First-principles data

According to SevenNet-l3i5 (machine-learned potential), the (010) surface of BaAu2SnS4 [I222] (3.8 Å film) has a surface formation energy of 0.1 J/m².

According to HISS+SOC, a (11-20)-oriented surface of TaNb2VC2 [P3m1, no. 156] (4.6 Å film) (remark: doubtful: it includes the strain energy of another functional's geometry) has a surface formation energy of 3.6 J/m².

At the r2SCAN level, the (010) surface of Sc3Ta2NbC6 [C2/m] (4.8 Å film) shows a surface formation energy of 3.6 J/m².

At the PBEsol level, a (110)-oriented surface of body-centered tetragonal Ga (9.9 Å film) shows a surface formation energy of 0.7 J/m². As measured, Ga (Cmce) has a mean surface energy of 0.77 J/m² (293 K).